According to rev-vdW-DF2, HgIBr (mercuric bromoiodide) (Pmmn, No. 59) has an average volume per atom of 37 A^3/atom. According to r²SCAN+rVV10, a (011)-oriented surface of LaAg$_2$ (Imma, No. 74) has an electron work function of 3.1 eV. According to r²SCAN+rVV10, Zr(HPO$_3$)$_2$ (zirconium phosphite) (P-3m1, No. 164) has a net spin moment of 0.0 μB/atom. According to r²SCAN, LaZnGa (Pnma) has an energy relative to competing phases of 8 meV per atom and a DOS at E$_F$ of 0.32 per eV per atom.